Calculated properties

At the HSE06 hybrid DFT level, the hexagonal tungstia(11-20) surface in P6/mmm, #191 (12.3 Å film) shows an ionization potential of 8.07 eV.
Measurements on GaTe (C2/m) find an ionisation energy of 4.95 eV. At the PBE+D3 level, a sheet of hexagonal GaTe in P63/mmc (3 layers) shows an ionization potential of 4.68 eV.
According to vdW-DF, the (010) surface of Ga4AlAs5 in Cm (4.1 Å film) has an ionization potential of 5.26 eV.
According to PBE+D3, a two-dimensional crystal of cadmium dichloride in P-4m2, #115 (1 layer) has an ionization potential of 7.93 eV.
At the PBEsol+D3(BJ) level, the bismuth oxytelluride(101) surface in I4/mmm, #139 (3.8 Å film) shows an ionization potential of 4.49 eV.
At the HSE06@PBE level, the (10-10) surface of NaBaP in P-62m (6.8 Å film) shows an ionization potential of 2.98 eV.
At the PBE+D3(BJ) level, the La2OS2(010) surface in Pnma, #62 (4.1 Å film) shows an ionization potential of 5.05 eV.
At the DFT-LDA level, the (110) surface of chalcopyrite AgGaS2 in I-42d (4.1 Å film) shows an ionization potential of 6.52 eV.